DFT results

We ran DFT (PBEsol) on AuGaLiPt in #216 and found that its lowest ω_opt(Γ) (< 0 if imaginary) is 120.8 1/cm.
When F12GaRb4V in #164 (+3% uniaxial strain along [0001], other dimensions held) is calculated with DFT (PBEsol), the lowest ω_opt(Γ) (< 0 if imaginary) is 22.24 1/cm and the average ε_∞ is 2.208.
We ran PET-OMat-S (machine-learned potential) on IrMo3Pt2Si3 in #156 and found that its lowest ω_opt(Γ) (< 0 if imaginary) is 33.26 1/cm.
When hexagonal GaP (-0.5% uniaxial strain along [11-20]) is calculated with DFT (PBEsol), the lowest ω_opt(Γ) (< 0 if imaginary) is 73.29 1/cm, the average ε_∞ is 10.35 and the direction-averaged n(0) is 3.218. As measured, unstrained GaP (cubic, F-43m) has an electronic permittivity of 9. As measured, unstrained GaP (sphalerite, F-43m) has a refractive index of 3.37.
When ordered Cu3P1.5As0.5 in #166 is calculated with PET-OMat-S (machine-learned potential), the lowest ω_opt(Γ) (< 0 if imaginary) is 19.51 1/cm.
We ran DFT (PBE) on ordered Hf0.5Zr0.5O2 in #115 (+1% uniaxial strain along [001]) and found that its lowest ω_opt(Γ) (< 0 if imaginary) is 46.42 1/cm, its average ε_∞ is 5.233, its direction-averaged n(0) is 2.288 and its double refraction (n_e − n_o) is -0.137.
When SiC in P-6m2 (-2% uniaxial strain along [1-100]) is calculated with rev-vdW-DF2, the lowest ω_opt(Γ) (< 0 if imaginary) is 59.74 1/cm.
We ran SevenNet-l3i5 (machine-learned potential) on spinel Ga2O4Zn and found that its lowest ω_opt(Γ) (< 0 if imaginary) is 115.1 1/cm.
We ran DFT (LDA) on BaBiClO2 in #63 (on the lattice of PbBiO2Cl) and found that its lowest ω_opt(Γ) (< 0 if imaginary) is 76.84 1/cm.
When cubic BaO3Zr in #221 (at 3 GPa) is calculated with PET-OMat-S (machine-learned potential), the lowest ω_opt(Γ) (< 0 if imaginary) is 110.1 1/cm.
We ran PET-OMat-S (machine-learned potential) on CCrNZr in #123 (remark: not the ground state) and found that its lowest ω_opt(Γ) (< 0 if imaginary) is -184.1 1/cm.
We ran DFT (PBE) on ScAlN2 in P4/mmm (+1.6% biaxial strain in the (110) plane) and found that its lowest ω_opt(Γ) (< 0 if imaginary) is -63.42 1/cm.